Calculated properties

Crystal & System & Theory & Result \\
\hline
H penetration TS at NiSi(010) (Ni/Si-terminated) & axes b < a < c, the most weakly bound atom of an adsorbed layer of 10.4 H atoms/nm² (6 per cell), with the others left on the surface, between its most stable site up to 2.15 Å deep and that 2.15 to 4.3 Å deep & rev-vdW-DF2 & vertical position of H above the clean surface's outermost atoms -2.46 Å; nearest-neighbor H–Ni distance 1.55 Å; nearest-neighbor H–Si distance 1.92 Å; shortest distance from this hydrogen atom to another hydrogen atom of the layer 4.46 Å; net Bader charge of H -0.29 e \\
H absorbed interstitially just beneath the RuAl(110) surface with Al/Ru termination & H in its lowest-energy position at depths up to 2.15 Å, 1.3 atoms nm⁻² & rev-vdW-DF2 & vertical position of H above the clean surface's outermost atoms -0.33 Å; nearest-neighbor H–Ru distance 1.74 Å; nearest-neighbor H–Al distance 1.82 Å; net Bader charge of H -0.59 e \\
atomic H on the Si/Ti-terminated C54-TiSi2(131) surface & axes a < b < c, the most weakly bound atom of an adsorbed layer of 9.5 H atoms/nm² (7 per cell), with the others left on the surface, most stable site & rev-vdW-DF2 & vertical position of H above the clean surface's outermost atoms 1.00 Å; nearest-neighbor H–Si distance 1.63 Å; nearest-neighbor H–Ti distance 2.00 Å; shortest distance from this hydrogen atom to another hydrogen atom of the layer 2.35 Å; net Bader charge of H -0.58 e \\
H in-diffusion saddle point at the (100)-oriented Mo surface & the least strongly bound of 10.1 H/nm² adsorbed atoms (8 per cell), the others staying on the surface, on the path between its preferred site in the top 2.15 Å and its preferred site 2.15 to 4.3 Å below the surface & rev-vdW-DF2 & vertical position of H above the clean surface's outermost atoms -4.21 Å; nearest-neighbor H–Mo distance 1.77 Å; shortest distance from this hydrogen atom to another hydrogen atom of the layer 5.32 Å; net Bader charge of H -0.47 e \\